## Cl4CrI2V [#12]
hybrid DFT (HSE06) results
remark: not the ground state; doubtful: it includes the strain energy of another functional's geometry
energy relative to the composition-weighted average of VCl2I and CrCl2I in their Cmcm forms: -1.544 meV atom⁻¹